Computed values

Within PBEsol, the band of the Si-Si stretch of Si bonded to three C and Si (mixed with the motion of the slab's own bonds; one mode per cell) at the reacting site after the step Si-H* + SiMe3(NMe2) → Si-SiMe3* + HNMe2 on Si0.5Ge0.5(100)-(2×1), with one H on each dimer atom (1.2 nm² cell) (remark: not checked against measurements; one random arrangement of the alloy; the product may have lower forms) is found to have an out-of-plane IR intensity per cell of 0.0 km/mol.
Within r2SCAN, the Si vacancy in hafnon (hafnium(IV) silicate) (M_tot = 1 μ_B at q = -3, M_tot = 0 μ_B at q = -4, metastable state at q = -4) (remark: one charge is never the lowest (negative U)) is found to have a generalized coordinate change ΔQ, charge states -3/-4 of 4.32 amu^½ Å and a ΔR_max between charge states -3 and -4 of 0.26 Å.